Relaxed structures from a DFT study of Si on P's site at the Ga core of the 30° Shockley partial in GaP (F-43m)

They can include metastable forms and reference structures, such as a clean host or a free molecule. Learned potentials proposed many of the starting structures, and made any amorphous part.

The defect in the dipole's cell (Ga288P287Si, net moment 1 μB), relaxed in r2SCAN:
576
Lattice="20.6184 -18.908 0.9328 19.5518 18.908 -0.8187 0 0 15.4207" pbc="T T T"
P 12.019 9.033 -0.337
Ga 27.619 9.83 -0.275
P 16.534 5.895 -0.174
Ga 25.435 6.678 -0.191
P 18.739 9.033 -0.157
P 25.409 9.033 -0.199
Ga 14.259 9.825 -0.224
Ga 20.965 9.815 -0.15
P 14.285 12.192 -0.205
P 21.068 2.741 -0.062
Ga 16.599 3.539 -0.108
Ga 23.283 3.53 -0.085
P 23.221 5.889 -0.142
Ga 18.764 6.675 -0.142
P 20.968 12.175 -0.119
Ga 16.526 12.969 -0.13
Ga 23.188 12.96 -0.145
P 23.212 15.32 -0.075
Ga 21.181 0.383 0.05
P 16.598 15.332 -0.047
Ga 18.835 16.132 -0.021
P 12.472 -0.442 0.141
Ga 14.629 0.396 0.054
Ga 25.809 -2.756 0.241
Ga 12.493 -2.808 0.277
P 28.17 -6.671 0.387
P 30.42 -3.454 0.416
Ga 10.315 -6.058 0.45
Ga 30.415 -5.842 0.477
P 10.346 -3.744 0.456
P 8.069 -6.737 0.57
Ga 5.863 -2.789 0.687
Ga 32.69 -2.714 0.812
P 5.906 -0.412 0.822
Ga 3.757 0.425 0.925
P 39.632 -0.405 1.05
Ga 37.425 0.397 1.104
P 32.862 -0.357 1.208
P 4.059 2.773 1.152
Ga 6.329 3.544 1.217
P 6.385 5.905 1.318
Ga 33.161 3.612 1.441
P 33.199 5.959 1.476
Ga 8.64 6.663 1.5
P 9.214 -0.602 1.615
P 10.987 2.695 1.625
P 30.952 2.886 1.612
Ga 28.754 6.733 1.616
P 28.742 9.078 1.632
Ga 10.898 9.856 1.56
Ga 13.216 3.527 1.735
P 13.165 5.886 1.662
P 26.555 5.911 1.73
Ga 15.401 6.677 1.739
P 15.387 9.038 1.716
Ga 24.298 9.814 1.737
P 17.725 2.745 1.843
P 24.401 2.748 1.848
Ga 26.604 3.551 1.793
P 19.884 5.888 1.794
Ga 22.107 6.671 1.787
P 22.079 9.03 1.773
Ga 17.621 9.82 1.768
P 17.637 12.182 1.799
P 24.294 12.171 1.764
Ga 19.866 12.969 1.818
P 28.885 -0.395 1.9
Ga 19.948 3.53 1.854
P 19.921 15.331 1.898
Ga 22.145 16.131 1.881
P 15.652 -0.401 2.035
P 22.319 -0.405 1.982
Ga 11.306 0.373 1.995
Ga 17.864 0.391 1.995
Ga 24.528 0.388 1.951
P 18.008 -16.142 2.115
Ga 20.233 -15.343 2.084
P 20.226 -3.545 2.112
Ga 15.778 -2.759 2.133
Ga 22.449 -2.763 2.118
P 20.296 -12.983 2.161
Ga 15.864 -12.178 2.219
Ga 22.528 -12.196 2.173
P 15.867 -9.823 2.244
P 22.55 -9.835 2.201
Ga 24.788 -9.052 2.245
Ga 18.089 -9.043 2.202
P 18.066 -6.685 2.187
P 24.779 -6.69 2.221
Ga 20.29 -5.903 2.173
P 13.572 -3.561 2.222
P 26.97 -3.537 2.205
Ga 30.939 0.624 2.234
Ga 13.612 -5.92 2.263
Ga 27.018 -5.9 2.288
Ga 9.19 -2.889 2.307
Ga 29.208 -2.723 2.256
P 29.281 -9.866 2.392
Ga 11.418 -9.072 2.371
P 11.404 -6.723 2.398
P 31.535 -6.673 2.445
Ga 6.956 -5.96 2.511
Ga 33.785 -5.914 2.647
P 6.975 -3.609 2.561
Ga 7.213 0.392 2.629
P 33.839 -3.549 2.727
Ga 36.103 -2.782 2.819
P 2.729 -0.407 2.856
Ga 0.529 0.404 2.909
P 36.334 -0.419 3.018
Ga 34.142 0.363 3.106
P 7.499 2.71 3.132
P 34.248 2.755 3.319
Ga 32.095 6.727 3.423
Ga 9.78 3.445 3.477
P 9.775 5.834 3.459
P 29.858 6.02 3.541
P 12.017 9.039 3.514
Ga 29.881 3.696 3.552
Ga 12.015 6.661 3.562
Ga 14.258 9.825 3.631
Ga 27.631 9.836 3.579
P 14.353 2.737 3.704
P 27.725 2.758 3.705
P 16.529 5.887 3.682
P 23.228 5.892 3.713
Ga 18.761 6.671 3.714
Ga 25.442 6.689 3.662
P 18.742 9.032 3.697
P 25.415 9.045 3.656
Ga 20.968 9.818 3.704
P 14.28 12.192 3.655
P 20.981 12.181 3.734
Ga 16.521 12.968 3.729
Ga 23.204 12.97 3.708
Ga 27.802 0.373 3.843
P 21.074 2.744 3.792
Ga 16.589 3.528 3.751
Ga 23.287 3.532 3.769
P 16.578 15.331 3.815
P 23.26 15.335 3.776
Ga 18.815 16.128 3.837
P 19.005 -0.402 3.916
P 25.607 -0.407 3.914
Ga 14.477 0.389 3.933
Ga 21.213 0.387 3.902
P 21.332 -16.138 4.006
Ga 23.571 -15.339 4.019
Ga 19.111 -2.759 4.03
P 12.232 -0.419 4.039
Ga 16.903 -15.346 4.059
P 16.962 -12.981 4.13
P 23.641 -12.98 4.103
Ga 19.185 -12.193 4.097
P 19.199 -9.832 4.126
Ga 21.429 -9.048 4.126
P 21.411 -6.688 4.109
Ga 16.954 -5.906 4.117
Ga 23.645 -5.909 4.134
P 16.898 -3.548 4.058
P 23.585 -3.55 4.065
Ga 12.44 -2.771 4.137
Ga 25.818 -2.762 4.1
Ga 25.885 -12.198 4.168
P 25.917 -9.832 4.187
Ga 14.759 -9.048 4.183
P 14.738 -6.695 4.175
P 28.173 -6.668 4.244
P 30.441 -3.449 4.246
P 12.545 -9.84 4.266
Ga 28.163 -9.046 4.293
Ga 10.26 -5.9 4.314
Ga 30.417 -5.84 4.336
P 10.221 -3.509 4.326
P 8.061 -6.718 4.426
Ga 5.937 -2.789 4.535
P 6.185 -0.422 4.631
Ga 32.731 -2.745 4.662
Ga 3.937 0.398 4.747
Ga 31.006 0.62 4.728
P 39.58 -0.409 4.925
Ga 37.381 0.398 4.989
P 4.089 2.76 4.997
P 33.059 -0.416 5.055
Ga 6.347 3.533 5.058
P 6.395 5.898 5.162
Ga 33.187 3.614 5.268
P 33.209 5.96 5.329
Ga 8.645 6.663 5.348
P 30.993 2.868 5.427
Ga 10.897 9.858 5.415
P 10.943 2.67 5.505
P 13.153 5.867 5.516
Ga 28.752 6.738 5.491
P 28.742 9.081 5.496
Ga 13.195 3.502 5.597
Ga 26.604 3.55 5.616
P 19.885 5.888 5.649
P 26.553 5.911 5.582
Ga 15.394 6.666 5.594
Ga 22.107 6.671 5.639
P 15.384 9.03 5.568
P 22.077 9.029 5.629
Ga 17.62 9.814 5.621
Ga 24.296 9.811 5.593
P 24.288 12.166 5.626
P 29.069 -0.343 5.745
P 17.729 2.746 5.695
P 24.401 2.747 5.703
Ga 19.951 3.53 5.707
P 17.641 12.176 5.65
Ga 19.87 12.967 5.669
P 19.93 15.33 5.739
Ga 22.154 16.136 5.719
P 15.672 -0.406 5.832
Ga 17.877 0.391 5.816
Ga 24.517 0.387 5.832
Ga 20.225 -15.34 5.942
P 22.31 -0.405 5.854
P 17.998 -16.141 5.972
P 20.292 -12.979 6.017
Ga 22.524 -12.188 6.03
P 18.066 -6.684 6.047
Ga 20.291 -5.903 6.031
P 13.575 -3.566 6.044
P 20.228 -3.544 5.97
Ga 15.779 -2.763 5.974
Ga 22.452 -2.764 5.973
Ga 11.176 0.364 6.044
Ga 15.871 -12.175 6.072
P 15.87 -9.821 6.103
P 22.551 -9.828 6.057
Ga 18.091 -9.041 6.059
Ga 24.791 -9.045 6.104
P 24.787 -6.681 6.077
Ga 13.616 -5.923 6.102
Ga 27.03 -5.887 6.148
P 26.997 -3.519 6.056
Ga 29.242 -2.689 6.095
P 29.282 -9.866 6.246
Ga 11.418 -9.074 6.192
P 11.406 -6.727 6.19
P 31.531 -6.67 6.304
Ga 6.95 -5.971 6.378
Ga 9.158 -2.887 6.376
Ga 33.783 -5.917 6.513
P 6.95 -3.624 6.455
P 33.831 -3.551 6.605
P 2.763 -0.401 6.648
Ga 36.091 -2.774 6.687
Ga 0.558 0.404 6.72
Ga 7.081 0.409 6.683
P 36.278 -0.406 6.915
Ga 34.076 0.425 7.011
P 7.461 2.737 7.009
P 9.155 -0.596 7.062
P 34.242 2.788 7.181
Ga 9.756 3.464 7.346
P 9.766 5.844 7.317
Ga 32.091 6.735 7.272
Ga 29.891 3.597 7.375
P 29.877 5.954 7.39
Ga 12.013 6.658 7.414
P 12.02 9.029 7.361
Ga 27.619 9.83 7.436
P 27.71 2.785 7.549
P 16.533 5.895 7.537
Ga 25.436 6.677 7.516
P 25.409 9.033 7.511
Ga 14.26 9.82 7.484
P 14.287 12.185 7.509
Ga 27.897 0.438 7.641
P 14.374 2.739 7.557
P 21.069 2.742 7.648
Ga 16.598 3.54 7.602
Ga 23.284 3.531 7.623
P 23.221 5.889 7.569
Ga 18.764 6.675 7.569
P 18.739 9.033 7.554
Ga 20.965 9.816 7.56
P 20.968 12.176 7.592
Ga 16.528 12.966 7.579
Ga 23.187 12.961 7.565
P 23.212 15.32 7.636
P 25.685 -0.395 7.749
P 16.606 15.329 7.655
Ga 18.841 16.13 7.684
P 18.968 -0.4 7.777
Ga 14.627 0.396 7.765
Ga 21.183 0.383 7.762
P 21.341 -16.138 7.851
Ga 16.911 -15.34 7.92
Ga 23.58 -15.342 7.862
P 16.884 -3.543 7.915
P 23.593 -3.542 7.913
Ga 19.102 -2.757 7.885
Ga 25.828 -2.757 7.95
P 12.472 -0.442 7.852
P 16.964 -12.978 7.986
P 23.644 -12.982 7.95
Ga 19.187 -12.191 7.954
Ga 25.89 -12.208 8.017
P 19.203 -9.83 7.982
P 25.918 -9.839 8.041
Ga 14.749 -9.044 8.038
Ga 21.432 -9.045 7.982
P 14.723 -6.687 8.032
P 21.417 -6.685 7.964
Ga 16.944 -5.902 7.973
Ga 23.651 -5.903 7.99
Ga 12.493 -2.808 7.988
P 12.527 -9.819 8.121
P 28.171 -6.671 8.103
P 30.413 -3.448 8.091
Ga 28.163 -9.049 8.15
Ga 10.315 -6.058 8.161
Ga 30.414 -5.84 8.202
P 10.346 -3.743 8.167
P 8.069 -6.737 8.281
Ga 5.863 -2.789 8.397
Ga 32.687 -2.748 8.535
P 5.906 -0.412 8.532
Ga 3.757 0.424 8.636
P 39.642 -0.408 8.766
Ga 37.439 0.397 8.824
P 32.908 -0.381 8.913
P 4.058 2.772 8.863
Ga 6.328 3.542 8.927
P 6.384 5.902 9.028
Ga 33.191 3.623 9.139
P 33.204 5.966 9.181
Ga 8.639 6.661 9.21
P 9.213 -0.602 9.326
P 10.986 2.696 9.335
P 30.972 2.909 9.333
Ga 28.756 6.731 9.323
P 28.743 9.076 9.343
Ga 10.901 9.847 9.26
Ga 13.214 3.529 9.444
P 13.162 5.888 9.37
P 26.556 5.909 9.437
Ga 15.4 6.677 9.45
P 15.385 9.038 9.427
Ga 24.297 9.814 9.447
Ga 26.604 3.55 9.488
P 19.883 5.888 9.505
Ga 22.105 6.672 9.496
P 22.078 9.031 9.484
Ga 17.619 9.82 9.479
P 17.636 12.182 9.511
P 24.293 12.171 9.475
Ga 19.865 12.968 9.529
P 28.905 -0.391 9.635
P 17.724 2.746 9.553
P 24.402 2.746 9.554
Ga 19.947 3.53 9.563
P 19.92 15.33 9.608
Ga 22.145 16.13 9.592
P 15.651 -0.401 9.745
P 22.328 -0.405 9.69
Ga 11.305 0.374 9.705
Ga 17.862 0.391 9.704
Ga 24.541 0.386 9.657
Ga 30.966 0.626 9.738
P 18.014 -16.141 9.824
Ga 20.238 -15.343 9.795
P 20.234 -3.543 9.82
Ga 15.778 -2.758 9.844
Ga 22.46 -2.763 9.824
P 20.297 -12.982 9.872
Ga 15.871 -12.175 9.927
Ga 22.529 -12.195 9.883
P 22.55 -9.834 9.911
Ga 18.091 -9.041 9.912
P 18.068 -6.683 9.897
P 24.783 -6.687 9.931
Ga 20.293 -5.902 9.883
P 13.572 -3.561 9.933
P 26.979 -3.527 9.9
P 15.869 -9.821 9.953
Ga 24.788 -9.051 9.957
Ga 13.612 -5.92 9.973
Ga 27.024 -5.894 10.009
Ga 9.19 -2.889 10.018
Ga 29.236 -2.733 9.995
P 29.28 -9.871 10.104
Ga 11.418 -9.071 10.08
P 11.404 -6.723 10.109
P 31.535 -6.698 10.153
Ga 6.955 -5.959 10.222
P 6.974 -3.608 10.272
Ga 7.213 0.392 10.34
Ga 33.778 -5.917 10.357
P 33.86 -3.553 10.441
Ga 36.109 -2.79 10.519
P 2.732 -0.409 10.569
Ga 0.533 0.402 10.624
P 36.329 -0.421 10.73
Ga 34.15 0.397 10.815
P 7.499 2.709 10.843
P 34.26 2.775 11.026
Ga 32.098 6.727 11.132
Ga 9.779 3.446 11.188
P 9.774 5.833 11.17
P 12.015 9.037 11.225
Ga 29.859 3.695 11.261
P 29.86 6.017 11.251
Ga 12.014 6.662 11.273
Ga 14.254 9.828 11.343
Ga 27.63 9.837 11.287
P 14.351 2.74 11.414
P 27.709 2.771 11.416
P 16.527 5.888 11.393
P 23.227 5.892 11.422
Ga 18.76 6.672 11.425
Ga 25.441 6.687 11.37
P 18.739 9.033 11.409
P 25.414 9.044 11.365
Ga 20.967 9.819 11.415
P 14.275 12.195 11.367
P 20.979 12.181 11.445
Ga 16.515 12.97 11.44
Ga 23.202 12.97 11.419
P 21.074 2.743 11.5
Ga 16.588 3.529 11.461
Ga 23.286 3.533 11.476
P 16.576 15.333 11.526
P 23.257 15.335 11.488
Ga 18.812 16.127 11.548
P 19.004 -0.402 11.623
P 25.612 -0.409 11.623
Ga 14.475 0.391 11.643
Ga 21.212 0.386 11.606
Ga 27.798 0.398 11.563
P 21.331 -16.14 11.717
Ga 23.57 -15.342 11.73
Ga 19.115 -2.76 11.738
P 12.231 -0.418 11.75
Ga 16.921 -15.338 11.77
P 16.965 -12.976 11.84
P 23.637 -12.984 11.814
Ga 19.188 -12.19 11.808
P 19.2 -9.829 11.837
Ga 21.43 -9.047 11.836
P 21.412 -6.687 11.819
Ga 16.954 -5.906 11.826
Ga 23.647 -5.908 11.844
P 16.901 -3.548 11.767
P 23.59 -3.548 11.773
Ga 12.44 -2.771 11.848
Ga 25.829 -2.769 11.806
Ga 25.879 -12.205 11.878
P 25.909 -9.844 11.897
Ga 14.759 -9.048 11.893
P 14.738 -6.695 11.885
P 12.545 -9.841 11.976
Ga 28.15 -9.053 12.003
P 28.173 -6.69 11.953
Ga 10.259 -5.9 12.025
Ga 30.418 -5.835 12.043
P 10.221 -3.509 12.037
Si 30.44 -3.455 11.958
P 8.06 -6.718 12.136
Ga 5.935 -2.789 12.246
P 6.186 -0.422 12.342
Ga 32.696 -2.759 12.369
Ga 3.939 0.397 12.459
P 39.575 -0.41 12.636
P 33.038 -0.401 12.733
Ga 37.375 0.399 12.702
Ga 30.968 0.616 12.668
P 4.089 2.759 12.709
Ga 6.347 3.531 12.769
P 6.394 5.896 12.872
Ga 33.197 3.618 12.98
P 33.206 5.963 13.041
P 30.983 2.893 13.139
Ga 8.644 6.663 13.059
Ga 10.9 9.854 13.134
P 10.943 2.672 13.216
P 13.151 5.872 13.23
Ga 28.75 6.74 13.202
P 28.741 9.082 13.204
Ga 13.195 3.505 13.309
Ga 26.592 3.556 13.337
P 26.55 5.914 13.293
Ga 15.392 6.668 13.305
Ga 22.107 6.67 13.349
P 15.382 9.032 13.28
P 22.077 9.028 13.339
Ga 17.618 9.816 13.332
Ga 24.296 9.81 13.303
P 24.288 12.165 13.336
P 17.729 2.746 13.405
P 24.393 2.746 13.411
Ga 19.951 3.53 13.416
P 19.885 5.888 13.358
P 17.638 12.178 13.361
Ga 19.867 12.968 13.38
Ga 22.15 16.135 13.431
P 15.672 -0.406 13.542
P 29.004 -0.358 13.483
Ga 17.877 0.391 13.525
Ga 24.505 0.386 13.535
P 19.925 15.33 13.453
P 22.302 -0.408 13.558
P 17.999 -16.14 13.686
Ga 20.225 -15.341 13.654
P 20.291 -12.98 13.729
Ga 22.523 -12.19 13.74
Ga 20.29 -5.904 13.741
P 20.229 -3.546 13.68
Ga 15.78 -2.763 13.683
Ga 22.453 -2.765 13.681
Ga 15.871 -12.175 13.784
P 15.868 -9.821 13.814
P 22.549 -9.829 13.768
Ga 18.09 -9.042 13.77
Ga 24.788 -9.047 13.812
P 18.065 -6.684 13.758
P 24.786 -6.683 13.787
Ga 13.617 -5.924 13.813
Ga 27.03 -5.887 13.846
P 13.575 -3.566 13.754
P 26.972 -3.519 13.784
Ga 29.228 -2.726 13.809
Ga 11.176 0.365 13.755
Ga 11.418 -9.075 13.903
P 11.407 -6.728 13.9
P 29.282 -9.869 13.954
P 31.532 -6.69 14.012
Ga 6.949 -5.971 14.088
Ga 9.157 -2.886 14.086
Ga 33.77 -5.904 14.221
P 6.95 -3.624 14.165
P 33.838 -3.534 14.312
Ga 36.086 -2.774 14.402
P 2.761 -0.401 14.358
Ga 0.556 0.403 14.429
Ga 7.082 0.409 14.394
P 36.247 -0.401 14.616
Ga 34.039 0.442 14.735
P 7.461 2.737 14.721
P 9.156 -0.595 14.772
P 34.234 2.799 14.9
P 9.767 5.845 15.028
Ga 32.088 6.733 14.989
Ga 9.757 3.465 15.058
Ga 29.874 3.604 15.113
P 29.871 5.959 15.098
Ga 12.013 6.66 15.132
P 14.374 2.74 15.267
P 27.694 2.789 15.268
Ga 27.85 0.439 15.373
P 18.966 -0.401 15.487
P 25.651 -0.396 15.456
P 21.34 -16.139 15.563
Ga 16.906 -15.338 15.633
Ga 23.58 -15.342 15.573
P 16.884 -3.544 15.625
P 23.58 -3.545 15.634
Ga 19.101 -2.758 15.594
P 16.961 -12.977 15.699
P 23.644 -12.982 15.661
Ga 19.185 -12.191 15.666
Ga 25.889 -12.208 15.726
P 19.201 -9.831 15.693
P 25.917 -9.84 15.75
Ga 14.748 -9.045 15.75
Ga 21.43 -9.047 15.693
P 14.723 -6.688 15.743
P 21.414 -6.687 15.675
Ga 16.943 -5.903 15.683
Ga 23.648 -5.906 15.697
P 12.526 -9.82 15.832
Ga 28.162 -9.049 15.855
